Calculated properties

GGA-PBE gives CrMoN2 (P63/mmc) (remark: doubtful) a mean density of states in a window of roughly ±0.2 eV centred on E$_{F}$ of 0.634 states/eV per atom, a modulus of rigidity (Hill average) of 210.2 GPa, a Hill-averaged Young's modulus of 524.8 GPa, an elastic modulus C$_{11}$ of 583.5 GPa, an elastic modulus C$_{12}$ of 192.5 GPa and an elastic modulus C$_{13}$ of 208.2 GPa.
rev-vdW-DF2 predicts that a GeSi$_{3}$W$_{2}$(1 1 0) slab (P4mm) (4.6 Å thick film) (remark: doubtful) has a mean density of states in a window of roughly ±0.2 eV centred on E$_{F}$ of 0.742 states/eV per atom.